Calculations on BaCaSn2O6 in Fm-3m with r2SCAN+D3(BJ) yield a bulk modulus of 173 GPa.
Calculations on ordered Si$_{0.5}$Ge$_{0.25}$Sn$_{0.25}$(11-20) in R3m (4.1 Å layer with hydrogen surface passivation) with GGA-PBEsol yield an ionization potential of 4.98 eV.
Experiment gives bulk Ge2Sb2Te5 (amorphous) an optical gap of 0.7 eV (approximate). With WC, we obtain for Ge$_{2}$Sb$_{2}$Te$_{5}$(010) in Cm (thickness t = 9.2 Å) a calculated band gap of 0.00 eV.
Calculations on a neutral selenium vacancy (V$_{\mathrm{Se}}$) in cesium silver selenide Cs$_{5}$AgSe$_{3}$ in P31m (supercell size: 27 atoms, reference: pure elements) with LDA (remark: doubtful: it includes the strain energy of another functional's geometry) yield a defect formation energy of 2.77 eV.
Calculations on Pb substituting for Zr (3-fold site) in ZrMoN2 in P-6 (16.7% Pb) with r²SCAN yield a density of states within about 0.4 eV of the Fermi level of 0.341 states/eV per atom.
Calculations on a 2D sheet of BiSb$_{3}$Se$_{2}$Te$_{3}$S with GGA-PBE (remark: doubtful) yield an electron affinity of 4.35 eV.
With SevenNet-0 (machine-learned potential), we obtain for a neutral silicon vacancy (V$_{\mathrm{Si}}$) (site 1 of 4) in platinum palladium silicide Pt$_{3}$PdSi$_{4}$ in Pm (supercell size: 32 atoms, reference: pure elements) a defect formation energy of 0.58 eV.
With GGA-PBEsol, we obtain for AlAuLi2As2 in R3m, rhombohedral a lattice constant a of 4.253 Å and a lattice constant c of 20.71 Å.
Calculations on GeSi$_{5}$C$_{5}$Sn in P3m1 with LAK yield a density of states within about 0.4 eV of the Fermi level of 0.146 states/eV per atom.
With PBE+D3(BJ), we obtain for SnGeBi3SbTe8 in Cm an energy of formation of -0.19 eV per atom.
Experiment gives GaN (F-43m) a = 4.52 Å (cubic, 300 K) and a density of 6.095 g/cm³ (zincblende). Calculations on β-GaN with r²SCAN yield a lattice constant a of 4.498 Å, a density of 6.112 g/cm³, a mean distance to the nearest neighbour of 1.948 Å and a shortest distance between two atoms of 1.948 Å.
Calculations on VTiSiGe in Cm with GGA-PBEsol yield a volume of 14.3 Å³ per atom.
Calculations on the magnesium zinc cadmium oxide Mg$_{9}$Zn$_{2}$CdO$_{12}$ in C2/m with GGA-PBE yield a mean distance from Zn to its 6 nearest neighbours of 2.197 Å and a mean distance from Cd to its 6 nearest neighbours of 2.291 Å.
With PBE+D3(BJ), we obtain for BiSbTe$_{3}$ in P2/m a bulk modulus of 37 GPa.
With GGA-PBEsol, we obtain for B1 CsF(110) (thickness t = 10.5 Å) a surface energy of 0.27 J/m².
Calculations on the (111) surface plane of Al$_{3}$Ni intermetallic in Pm-3m (thickness t = 11.1 Å) with GGA-PBE yield a work function of 4.07 eV.
Calculations on ordered Hg$_{0.8}$Zn$_{0.2}$S(11-20) in R3m (thickness t = 4.2 Å) with HSE06+D4 yield an electron affinity of 4.03 eV.
Calculations on In2Ga2AlSbAs4 in Cm with B3LYP (remark: doubtful: it includes the strain energy of another functional's geometry) yield an energy of mixing from In2Ga2AlSb5 and In2Ga2AlAs5 in the Cm structure of 12.16 meV/atom.
Calculations on anti-CdI2-type Ag$_{2}$F(10-10) (thickness t = 12.7 Å) with GGA-PBE yield a density of states within about 0.2 eV of the Fermi level of 0.118 states/eV per atom.
Calculations on the (0001) surface plane of TiW$_{2}$ intermetallic in P-3m1 (thickness t = 13.7 Å) with GGA-PBEsol yield a mean distance to the nearest neighbour of 2.628 Å, a distance between the film's outermost nuclei of 12.19 Å and a shortest distance between two atoms of 2.454 Å.
With LDA, we obtain for NiZnGaBi in P3m1 an energy of formation of -0.08 eV per atom.
With GGA-PBEsol, we obtain for the (0001) surface plane of molybdenum thallium telluride Mo$_{3}$TlTe$_{3}$ in P6$_{3}$/m (thickness t = 11.4 Å) a work function of 4.59 eV.
Calculations on the (11-20) surface plane of MnBi intermetallic in P6$_{3}$/mmc (thickness t = 8.6 Å) with GGA-PBE yield a density of states within about 0.4 eV of the Fermi level of 0.609 states/eV per atom, a spin polarisation near the Fermi level of -9.32 % and a largest spin moment on one atom of 3.626 μB.
With MS2, we obtain for AuLiGa intermetallic in F-43m a density of states within about 0.4 eV of the Fermi level of 0.412 states/eV per atom.